Compound  System  Method  Thermopower at 600 K for electron doping of 10¹⁸ cm⁻³ (scattering rate ∝ DOS) [μV K⁻¹]  Seebeck coefficient at 600 K and a hole concentration of 10¹⁸ cm⁻³ with a scattering rate proportional to the density of states [μV K⁻¹]
tetragonal silver indium sulfide  temperature: 600, doping: 18  scattering in proportion to the density of states in r²SCAN  -279  534